Simulation summary

| Crystal | Space group | System | Functional | Remark | Substitution energy [eV] |
|---|---|---|---|---|---|
| ilmenite-type magnesium metasilicate | - | Cu_Si, 1/8 substitution | r²SCAN | - | 8.33 |
| CuAu-type copper indium disulfide | - | Li_Cu, 1/8 substitution | PET-OMat-S (machine-learned potential) | - | -1.83 |
| Sr2MgRh4As3 | C222 | Sn substituting for As (4-fold site), 1 in 9 | r²SCAN | - | 0.16 |
| uranium diboride | P6/mmm | Nb_U, 1/12 substitution | PET-OMat-S (machine-learned potential) | - | 0.62 |
| Pd2LaGe | Pnma | Cd_Pd, 1/16 substitution | GAM | doubtful: it includes the strain energy of another functional's geometry | 1.45 |
| In5Al2Sb7 | Cm | Ga substituting for Al (site 1 of 2), 1 in 6 | GGA-PBEsol | - | 0.04 |
| K2H2VOF5 | C2/c | Pb_V, 1/4 substitution | HSE | - | 5.54 |
| SrSi2-type barium silicide | - | Cs_Ba, 1/16 substitution | rev-vdW-DF2 | doubtful: it includes the strain energy of another functional's geometry | 1.88 |
| ZnFe2Ba3O9 | P-3m1 | K_Ba (site 1 of 2), 1/6 substitution | OFR2 | doubtful: it includes the strain energy of another functional's geometry | 4.43 |
| SnGe6Si | I-4 | Al_Ge (site 2 of 3), 1/24 substitution | r2SCAN+rVV10 | - | 0.35 |
| Ni | Fm-3m | Sb substituting for Ni, 1 in 27 | TM | doubtful: it includes the strain energy of another functional's geometry | -0.41 |
| rock-salt titanium(IV) carbide | - | Re_Ti, 1/16 substitution | rev-vdW-DF2 | doubtful: it includes the strain energy of another functional's geometry | 2.04 |
| In8P5Sb3 | P1 | As_Sb (site 1 of 3), 1/6 substitution | PET-OMAD-S (machine-learned potential) | - | -0.38 |
| YRhAuAg | Pmmm | Pt substituting for Au, 1 in 8 | GGA-PBEsol | doubtful | -0.77 |
| NiCa6Sb2 | P-62m | Sn_Sb, 1/12 substitution | PET-MAD-S 1.6 (machine-learned potential) | - | 0.96 |
| calcium silicon nitride | I-42d | Ge_Si, 1/16 substitution | HSE | - | 2.57 |